[DFT-HSE06] MgZrSb, thin (001)-oriented layer, slab thickness of about 7 Å, indexed in the ordered cell, Mg atoms nearest the surface replaced with Y: density of states within about 0.2 eV of the Fermi energy = 0.574 states/eV per atom
[DFT-HSE06] TiNi2Al5, thin (100)-oriented layer, slab thickness of about 8 Å, indexed in the ordered cell, Al atoms nearest the surface replaced with Si (remark: doubtful): E_vac − EF = 4.88 eV
[DFT-PBEsol] WPd4(0 0 1) slab (I4/m), 3.8 Å slab: theoretical band-gap energy = 0.00 eV
[HSEsol] Ir4Cu (I4/m), (101) surface, 12.8 Å film: density of states within about 0.2 eV of the Fermi energy = 0.570 states/eV per atom